LAK on r²SCAN geometries gives a Zn atom (bonded to 4 O; 2.13 Å from the defect) at an O vacancy (charge +2; the missing O was bonded to 1 In and 2 Zn; nearest metals Zn at 2.1 Å, Zn at 2.1 Å, In at 2.5 Å, In at 3.4 Å and Zn at 3.5 Å) in a-In-Zn-O (cation ratio In:Zn = 1:1) (remark: such values missed their lab check; a learned potential made the glass) a ⁶⁷Zn quadrupole coupling C_Q (eQV_zz/h) of -18.0 MHz.

LAK on r²SCAN geometries predicts that a Zn atom (bonded to 4 O; 2.84 Å from the defect) at an O vacancy holding two H (charge +2; as one H on metal and a hydroxyl; the missing O was bonded to 4 In; nearest metals In at 1.9 Å, In at 2.4 Å, In at 2.5 Å, In at 2.9 Å and Zn at 3.5 Å) in a-In-Zn-O (cation ratio In:Zn = 2:1) (remark: such values missed their lab check; a learned potential made the glass) has a ⁶⁷Zn quadrupole coupling C_Q (eQV_zz/h) of 23.7 MHz.

HSE06 on r²SCAN geometries predicts that a Zn atom (bonded to 4 O; 3.74 Å from the defect) at an O vacancy with one H 2.1 Å away (charge -1; as H on metal; the missing O was bonded to 3 In; the metals nearest to the vacant site are In at 1.8 Å, In at 2.1 Å, In at 2.5 Å, In at 3.7 Å and In at 3.7 Å) in amorphous In-Ga-Zn oxide (In:Ga:Zn = 3:1:2) (remark: such values missed their lab check; a learned potential made the glass; the structure isn't a minimum in HSE06; it may ionize in a larger cell; metals trap two of the electrons, and in HSE06 such forms are almost never as stable as charge +1) has a ⁶⁷Zn quadrupole coupling C_Q (eQV_zz/h) of -31.6 MHz.

LAK on r²SCAN geometries predicts that a Zn atom (neighbours O at 1.88, 1.89 and 1.90 Å; nearest metal Zn at 2.74 Å; 2.22 Å from the defect) at an O vacancy (charge +2; the missing O was bonded to 1 In and 3 Zn; nearest metals Zn at 2.2 Å, Zn at 2.2 Å, In at 2.6 Å, Zn at 2.6 Å and Zn at 3.5 Å) in a-In-Zn-O (cation ratio In:Zn = 1:3) (remark: such values missed their lab check; a learned potential made the glass) has a ⁶⁷Zn quadrupole coupling C_Q (eQV_zz/h) of 55.0 MHz and an EFG asymmetry parameter η of 0.11.